Simulation summary

1. dissociation of adsorbed Si$_3$H$_8$ into adsorbed SiH$_3$SiH$_2$SiH$_2$ and H on the Co/Si-terminated CoSi(100) surface: r²SCAN+rVV10//rev-vdW-DF2 (remark: the same calculation in rev-vdW-DF2 missed its lab check; an adsorbate has partly split; it probably has a faster way to split; no saddle was found on the path; the slab's lower magnetic state isn't used) proposed-path barrier height above the adsorbed initial state 0.34 eV
2. Si dangling bond with two Ge back bonds and one O back bond near the interface between a HfO$_2$/SiO$_2$ stack and Si$_{0.75}$Ge$_{0.25}$(001) strained to the Si lattice constant, 0.4 Å into the Si0.75Ge0.25 from interface 4, the lower (001) face of Si0.75Ge0.25 against SiO2, total charge 0, reaction: among the atoms of Si-Cl + H2O, a step that breaks Si-Cl and forms Si-O, Hf-Cl and Cl-H: r²SCAN + transition-state theory with a kT/h prefactor (remark: one path at one site in one model; a more direct path may be much lower; not checked against measurements) decadic logarithm of the ZPVE-corrected rate constant of the reverse reaction in s⁻¹ at 125 °C -5.6, decadic logarithm of the ZPVE-corrected rate constant of the reverse reaction in s⁻¹ at 400 °C 2.2
3. gaseous Ge(OH)2, name: dihydroxogermanium: ωB97M-V//ωB97X-D3(BJ) energy change on structural relaxation of the cation after vertical ionization -0.53 eV
4. lanthanum-doped In$_2$O$_3$ (Ia-3) with [La_In] = 1.9×10²¹ cm⁻³ (6.25% of that sublattice), neutral dopants periodically arranged on sites of symmetry 2 with 6-fold oxygen coordination, undoped lattice constants from r2SCAN, SOC omitted: HSE06 on r²SCAN geometries (remark: not checked against measurements; another form is close in energy, and other methods may prefer it) no. of free carriers per dopant (host conduction or valence band) 0.00, calculated bandgap from the top of the filled bands to the bottom of the empty bands in the doped cell, on the sampled k-mesh 2.832 eV
5. m-phase ZrO$_2$ (P21/c) containing magnesium at 3.12% and tantalum at 6.25% of all cations, no applied stress, one SQS realization with cell contents Zr$_{29}$Ta$_2$MgO$_{64}$: r²SCAN+rVV10 (remark: not checked against measurements) mean electronic dielectric constant 4.89
6. bare Pd(111) surface, etch step CCl4(g) → CCl3 (on 2 Pd) + Cl (on 3 Pd), where the CCl3 is held only through its Cl, with no bond from its C to the surface (CCl4 breaking its C-Cl bond), cell area 1.05 nm²: r²SCAN+rVV10 (remark: r2SCAN+rVV10's magnetism here may be an artefact) chlorine-carbon distance in the transition-state geometry, for the bond that breaks 1.95 Å, lower bound on the imaginary-mode wavenumber of the transition state 77 cm^-1
7. Rh atom dissolved interstitially in amorphous Ta$_4$N, optimized from starting points in the largest free-volume pockets, avg. over sites: r2SCAN (remark: not checked against measurements; a learned potential made the glass) insertion energy relative to bulk Rh -1.15 eV
8. ordered Hf$_{0.5}$Zr$_{0.5}$O$_2$ in Pc, #7, H$_{i}$-Y$_{Zr}$, polar orthorhombic, layer-by-layer Hf/Zr ordering on (001), defect charge 0: r2SCAN Bader effective charge of an individual Hf atom at a distance of 2.9 Å from the defect center 2.65 e, Bader effective charge of an individual Hf atom at a distance of 3.1 Å from the defect center 2.65 e, Bader effective charge of an individual O atom at a distance of 3.1 Å from the defect center -1.34 e, Bader effective charge of an individual Hf atom at a distance of 3.2 Å from the defect center 2.65 e, Bader effective charge of an individual O atom at a distance of 3.2 Å from the defect center -1.36 e, Bader effective charge of an individual O atom at a distance of 3.3 Å from the defect center -1.34 e
9. TiN(111) with a complete O monolayer at the would-be N positions and 1/3 ML of H bound to O, F atom (bonded to Ti of the surface; one of 2 alike) of reacted F2 (split into 2 × F (on Ti)), coverage 1.08 × 10¹⁴ cm⁻²: PBEsol ΔSCF on r²SCAN+rVV10 geometries (remark: not checked against measurements; an idealized termination; other products may be lower) F 1s core-electron binding energy shift (ΔCEBE) from F-bound F in F$_2$ vapor, vacuum-referenced by adding the adsorbate-free surface's work function -8.57 eV
10. W at the Ru(0001)/TiN(001) coincidence interface, areal solute density 1/1.01 nm⁻², commensurate 16:11 surface cells, θ = 4.3°, ε(TiN) = 3.1%, -0.2%: PBEsol (remark: the same calculation in r2SCAN missed its lab check; an idealized interface, with no sites tried inside the TiN) Rice-Wang strengthening energy per solute atom (positive = strengthening, negative = embrittling), solute remaining on the TiN surface 5.86 eV
11. (2×1)-reconstructed Si(100) surface with each dimer atom capped by a single Cl, etch step (*Si)2(*SiCl)SiCl + H2O(g) → (*Si)2SiCl(OH) + *SiHCl (H2O breaking the Si-Si dimer bond), in-plane cell area of 1.18 nm²: transition-state theory on HSE06-D3(BJ)//r²SCAN+rVV10 with a ωB97M-V cluster correction (remark: r2SCAN+rVV10 missed its lab check on barriers) base-10 logarithm of the reaction rate in s⁻¹ per unoccupied site, starting from the gaseous reactant at 1 Torr and 25 °C -18.6, base-10 logarithm of the reaction rate in s⁻¹ per unoccupied site, starting from the gaseous reactant at 1 Torr and 250 °C -9.7, base-10 logarithm of the reaction rate in s⁻¹ per unoccupied site, starting from the gaseous reactant at 1 Torr and 600 °C -4.8
12. La atom dissolved interstitially in amorphous SiO$_2$, in the +3 charge state, mean over the most stable site of each cell: r2SCAN (remark: this method missed its lab check; a learned potential made the glass) d$_{NN}$ of La 2.40 Å